{"compound": "monoclinic Pd2Rb3KO4", "space_group": "No. 8", "method": "r²SCAN+D3(BJ)", "mean high-frequency relative permittivity": 4.191, "long-wavelength index of refraction (isotropic average)": 2.047}
{"compound": "monoclinic Ga4InN4Sb", "space_group": "No. 8", "method": "PET-OMAD-S (machine-learned potential)", "shear modulus (VRH average) [GPa]": 61.52, "polycrystalline Young's modulus (Hill) [GPa]": 158.1, "ω_max(Γ) of the simulation cell [1/cm]": 606.9, "νH": 0.285, "polycrystalline longitudinal sound velocity [km s⁻¹]": 5.605, "polycrystalline transverse sound velocity [km s⁻¹]": 3.074}